First-principles data

rhombohedral CaPb2As2 (R-3m, No. 166)
functional: r²SCAN with spin-orbit coupling
signed inversion gap at the r2SCAN level (positive if normal, negative if inverted): -0.39 eV

monoclinic K2LiBP2 (P2_1/c, No. 14)
functional: r²SCAN+rVV10
cell volume per atom: 24.4 Å3/atom

monoclinic SbPO4 (P2_1/m, No. 11)
functional: derived from perturbation theory for the dielectric response (r²SCAN)
in-plane birefringence: 0.084

triclinic Ta2Ru3RhB4 (P1, No. 1)
functional: DFT (r2SCAN)
largest atomic magnetic moment: 0.26 μ_B
magnetization: 0.07 T
unsigned degree of spin polarisation at EF: 34 %
ferromagnetic stabilization energy relative to the lowest competing magnetic order: 3 meV per magnetic atom

Li2CaCu2As2 (R-3m)
functional: DFT (PBEsol)
mass per unit volume: 4.81 g/cm³
Fermi-level density of states: 0.16 per eV per atom

rhombohedral Tl4InBrCl4 (R-3m, No. 166)
functional: r²SCAN+rVV10
cell volume per atom: 27.9 Å3/atom

Ca2MnAs2 (Cmc21)
functional: DFT (r2SCAN)
conduction-band density of states effective mass: 0.67 m_e
minimum directional electron effective mass: 0.29 m_e
electron effective mass in the heaviest direction: 1.12 m_e
CB to CB+1 separation ΔE at the CBM k-point: 0.36 eV
hole density-of-states effective mass: 2.73 m_e
hole effective mass in the lightest direction: 0.81 m_e

orthorhombic TlAgS (Pnma, No. 62)
functional: DFT (r2SCAN)
average electron effective mass: 0.37 m_e

cubic antiperovskite Sr3AsN
functional: r²SCAN+rVV10
cell volume per atom: 26.0 Å3/atom

cubic Ba3PbS4 (Pm-3m, No. 221)
functional: r²SCAN+rVV10
larger of the average electron and hole effective masses: 0.31 m_e

rhombohedral CaCS3 (R-3c, No. 167)
functional: hybrid DFT (HSE06)
cell volume per atom: 23.1 Å3/atom

monoclinic LaSbPo (P2_1/m, No. 11)
functional: r²SCAN+rVV10
heat of formation: -1.31 eV per atom